First-principles data

Calculations on the (001) surface of Li2PrGe2 (I4/mmm) with r²SCAN yield an E_vac − EF of 1.63 eV.
Calculations on the (201) surface of V4C3 (Cmmm, orthorhombic) with r²SCAN yield a γ_surf of 1.82 J m⁻².
With r²SCAN, we obtain for the (10-10) surface of OsB (P-6m2) a γ_surf of 3.16 J m⁻².
With a calculation of effective masses (r2SCAN on HSE06's structure, without spin-orbit coupling), we obtain for CuMg2GaS4 (I-42m) a magnitude of the exchange splitting of the conduction band edge of 0.00 eV, a splitting between the lowest and next conduction bands at the conduction band minimum of 0.73 eV, a minimum energy spacing between the highest and second-highest valence bands near the band edge of 0.00 eV, a smallest principal effective mass of holes of 4.53 m_e, a largest principal effective mass of holes of 7.82 m_e and a splitting between the spin-up and spin-down valence band maxima of 0.00 eV.